HSE06 gives Co<sub>3</sub>Fe<sub>2</sub>Pd in P4mm, No. 99 (on the lattice of Fe2Co3Ni) (remark: doubtful: the cell isn't fully relaxed) a calculated band-gap energy of 0.0 eV.
HSE12s gives In<sub>7</sub>Sn<sub>2</sub> in P-31m, No. 162 (-0.8% biaxial strain in the (11-20) plane) a calculated band-gap energy of 0.0 eV.
HSE06 gives AsLi<sub>3</sub>SSe<sub>3</sub> in Cm, No. 8 (on the lattice of Li3SbSe3S) a calculated band-gap energy of 2.5 eV.
r2SCAN gives CCo<sub>3</sub>In in Pm-3m, No. 221 a calculated band-gap energy of 0.0 eV.